Task: estimate the r²SCAN+D4 result for HfNI [Cmcm].
Answer: magnetic moment 0.00 Bohr magnetons per atom

Q: What does r2SCAN give for Cs4AgGaTe4 [I222]?
A: The magnetic moment is 0.00 Bohr magnetons per atom.

Q: What does r2SCAN give for tetragonal B2 C1 Ru2 Th1 [I4/mmm]?
A: The magnetic moment is 0.00 Bohr magnetons per atom.

Q: What does r2SCAN give for monoclinic B4 Ga2 O9 [C2/m]?
A: The magnetic moment is 0.00 Bohr magnetons per atom.

Q: What does r2SCAN give for Au3Cd [I4/mmm]?
A: The magnetic moment is 0.00 Bohr magnetons per atom.

Q: What does r2SCAN give for Os2TiGe [Fm-3m]?
A: The magnetic moment is 0.00 Bohr magnetons per atom.

Q: What does r2SCAN give for RbHf2(PO4)3 [R-3c]?
A: The magnetic moment is 0.00 Bohr magnetons per atom.

Task: estimate the r2SCAN result for SrCaNb2O6 [Pmc21].
Answer: magnetic moment 0.00 Bohr magnetons per atom

Q: What does r2SCAN give for Nd3Si2C2 [Cmmm] (remark: 4f moments left out)?
A: The magnetic moment is 0.00 Bohr magnetons per atom.

Task: estimate the r2SCAN result for cubic dinickel boride [Fm-3m].
Answer: magnetic moment 0.00 Bohr magnetons per atom

Q: What does r²SCAN+rVV10 give for tetragonal Ge1 Te1 Th1 [P4/nmm]?
A: The magnetic moment is 0.00 Bohr magnetons per atom.

Task: estimate the r2SCAN result for monoclinic C2 Cs2 N7 Na3 [Cm].
Answer: magnetic moment 0.00 Bohr magnetons per atom

Q: What does r2SCAN give for orthorhombic O13 Rb2 W4 [Cmm2]?
A: The magnetic moment is 0.00 Bohr magnetons per atom.

Q: What does r2SCAN give for Sr3ThAuAs3 [Pm-3m]?
A: The magnetic moment is 0.00 Bohr magnetons per atom.

Task: estimate the r²SCAN+rVV10 result for rock-salt zirconium nitride.
Answer: magnetic moment 0.00 Bohr magnetons per atom

Task: estimate the r2SCAN result for orthorhombic Mg1 Na2 O4 Si1 [Pna21].
Answer: magnetic moment 0.00 Bohr magnetons per atom